First-principles data

HfS2, nanosheet, +3% biaxial strain in its plane
functional: PBE
computed lowest direct band-gap energy E_dir: 2.125 eV

TaSbO5 (Pm, monoclinic)
functional: PBE0
computed lowest direct band-gap energy E_dir: 4.264 eV

ScAlN2 (Pna2_1, orthorhombic)
functional: HSE06
computed lowest direct band-gap energy E_dir: 4.454 eV

SnSi4C5 (R3m, rhombohedral), +1.5% biaxial strain in the (0001) plane
functional: LAK
computed lowest direct band-gap energy E_dir: 3.296 eV

Na3As-type Li3P, +1% biaxial strain in the (0001) plane
functional: r2SCAN
computed lowest direct band-gap energy E_dir: 2.566 eV

Sc2Ge2Te5 (P-3m1, trigonal), +1.5% biaxial strain in the (0001) plane
functional: vdW-DF-C09
computed lowest direct band-gap energy E_dir: 0.703 eV

KFeSe2 (C2/c, monoclinic), -1.5% biaxial strain in the (001) plane
functional: PBEsol
computed lowest direct band-gap energy E_dir: 0.464 eV

AgBi2S3Br (P2_1/m, monoclinic), -1.2% uniaxial strain along [100]
functional: HSE06
computed lowest direct band-gap energy E_dir: 1.974 eV

MgSiO3 (Cm, monoclinic), +1.5% biaxial strain in the (100) plane
functional: PBE+D3
computed lowest direct band-gap energy E_dir: 1.655 eV
measured: unstrained MgSiO3 (enstatite, Pbca): band gap 8.8 eV (300 K, normal-incidence specular reflectance)

In2AlAs3 (Imm2)
functional: HSE06@PBE
computed lowest direct band-gap energy E_dir: 1.028 eV

GeSi2O6 (C2, monoclinic), +1% biaxial strain in the (001) plane
functional: PBEsol
computed lowest direct band-gap energy E_dir: 4.830 eV

SnSiO4 (F-43m)
functional: HSE06@PBE
computed lowest direct band-gap energy E_dir: 4.940 eV